According to r²SCAN+rVV10, SnMgK2Po4 [I-42m, tetragonal] has a heat of formation of -0.73 eV per atom.

At the r2SCAN level, Mg2Sr6P [P2_1/c, monoclinic] shows a heat of formation of -0.32 eV per atom.

According to r2SCAN, Al4Ti8CN3 [P-3m1, trigonal] has a heat of formation of -1.16 eV per atom.

At the r2SCAN level, TlKAs2O7 [P1, triclinic] shows a heat of formation of -1.39 eV per atom.